DFT results

Crystal; Space group; Functional; Result
KAgZnTe2; Cmme; HSE06; computed direct band gap 2.27 eV
CsPSO6; No. 1; HSE06; computed VBM–CBM gap 7.1 eV
La4OsI5; C2/m; r²SCAN+rVV10; net magnetization 0.0 μ_B/atom
VGeSi; No. 62; PBE; V/N 15 Å3/atom
P8Cl; No. 12; r²SCAN+rVV10; computed VBM–CBM gap 0.6 eV
Na2CaSe2; Pbcn; r²SCAN+rVV10; "ρ_calc 2.88 g/cc; decomposition energy (negative if stable) 145 meV atom⁻¹; cohesive energy 3.52 eV/atom"